Formula & Space group & System & Method & Remark & Result \\
\hline
bixbyite In$_2$O$_3$ & - & nitrogen–nitrogen defect pair (N$_\text{O}$–N$_\text{O}$), charge +2, spin 1, about C2 symmetry, nucleus: O with 4 In at 2.16 to 2.23 Å, 2.83 Å from the atom with the most spin, mean of 2 alike & r2SCAN on HSE06 geometries & in a test radical the isotropic part was over 25% off the all-electron value & isotropic ¹⁷O hyperfine coupling a -7.34 MHz; axial ¹⁷O hyperfine coupling b (A∥ = a + 2b) -1.60 MHz \\
monoclinic ZrO$_2$ & - & niobium replacing zirconium (Nb$_\text{Zr}$), charge -1, spin 1, about C1 symmetry, nucleus: O with 3 Zr at 2.15 to 2.22 Å and 1 Nb at 2.28 Å, 2.28 Å from the atom with the most spin & DD-PBE0 on HSE06 geometries & - & isotropic ¹⁷O hyperfine coupling a 0.60 MHz; axial ¹⁷O hyperfine coupling b (A∥ = a + 2b) 1.46 MHz; quadrupole coupling eQVzz/h of ¹⁷O 0.44 MHz; net spin on the atom (in its Voronoi cell) 0.046 electrons \\
monoclinic HfO$_2$ & P2$_1$/c & lutetium–niobium defect pair (Lu$_\text{Hf}$–Nb$_\text{Hf}$), charge -1, spin 1/2, about C1 symmetry, nucleus: O with 1 Hf at 2.01 Å, 1 Nb at 2.02 Å and 1 Lu at 2.25 Å, 2.02 Å from the atom with the most spin & HSE06 hybrid DFT & - & isotropic ¹⁷O hyperfine coupling a 3.24 MHz; axial ¹⁷O hyperfine coupling b (A∥ = a + 2b) -4.90 MHz; quadrupole coupling eQVzz/h of ¹⁷O -1.87 MHz; field-gradient asymmetry η 0.84; net spin on the atom (in its Voronoi cell) 0.039 electrons; net p spin on the atom (in its PAW sphere) 0.010 electrons \\
HfZrO$_4$ & Pc & tantalum replacing hafnium (Ta$_\text{Hf}$), polar orthorhombic phase, Hf and Zr in alternate (001) planes, charge 0, spin 1/2, about C1 symmetry, nucleus: O with 1 Ta at 2.12 Å, 2 Zr at 2.15 to 2.25 Å and 1 Hf at 2.25 Å, 2.12 Å from the atom with the most spin & HSE06 hybrid DFT & - & isotropic ¹⁷O hyperfine coupling a 1.37 MHz; axial ¹⁷O hyperfine coupling b (A∥ = a + 2b) -3.56 MHz; quadrupole coupling eQVzz/h of ¹⁷O 0.90 MHz; field-gradient asymmetry η 0.72; net spin on the atom (in its Voronoi cell) 0.040 electrons; net p spin on the atom (in its PAW sphere) 0.006 electrons \\
α-quartz SiO$_2$ & P3$_2$21 & sulfur–tin defect pair (S$_\text{O}$–Sn$_\text{Si}$), charge +3, spin 1/2, about C1 symmetry, nucleus: O with 2 Si at 1.62 Å, 2.86 Å from the atom with the most spin & HSE06 hybrid DFT & - & isotropic ¹⁷O hyperfine coupling a -14.7 MHz; axial ¹⁷O hyperfine coupling b (A∥ = a + 2b) -3.24 MHz; quadrupole coupling eQVzz/h of ¹⁷O -5.34 MHz; field-gradient asymmetry η 0.27; net spin on the atom (in its Voronoi cell) 0.023 electrons; net s spin on the atom (in its PAW sphere) 0.002 electrons \\
theta-Al2O3 & C2/m & Mg on Al's site next to N on O's site, charge +1, spin 1/2, on the O site with 3 Al at a mean 1.83 Å and the Al site with 6 O at a mean 1.93 Å, about C1 symmetry, nucleus: O with 3 Al at 1.76 to 1.88 Å, 2.56 Å from the atom with the most spin & r2SCAN on HSE06 geometries & in a test radical the isotropic part was over 25% off the all-electron value & isotropic ¹⁷O hyperfine coupling a -9.38 MHz; axial ¹⁷O hyperfine coupling b (A∥ = a + 2b) -5.30 MHz \\
hexagonal La$_2$O$_3$ & - & manganese replacing lanthanum (Mn$_\text{La}$), charge 0, spin 2, about C1 symmetry, nucleus: O with 1 Mn at 1.93 Å and 3 La at 2.40 to 2.43 Å, 1.93 Å from the atom with the most spin & HSE06 hybrid DFT & - & isotropic ¹⁷O hyperfine coupling a -0.28 MHz; axial ¹⁷O hyperfine coupling b (A∥ = a + 2b) 2.02 MHz; quadrupole coupling eQVzz/h of ¹⁷O -3.09 MHz; field-gradient asymmetry η 0.46; net spin on the atom (in its Voronoi cell) 0.022 electrons; net p spin on the atom (in its PAW sphere) 0.003 electrons \\
wurtzite ZnO & P6$_3$mc & copper–silicon defect pair (Cu$_\text{Zn}$–Si$_\text{Zn}$), charge +2, spin 1/2, about C1 symmetry, nucleus: O with 1 Si at 1.64 Å and 2 Zn at 2.07 to 2.09 Å, 2.51 Å from the atom with the most spin & HSE06 hybrid DFT & - & isotropic ¹⁷O hyperfine coupling a 2.17 MHz; axial ¹⁷O hyperfine coupling b (A∥ = a + 2b) -0.33 MHz; quadrupole coupling eQVzz/h of ¹⁷O -3.11 MHz; field-gradient asymmetry η 0.75; net spin on the atom (in its Voronoi cell) -0.002 electrons \\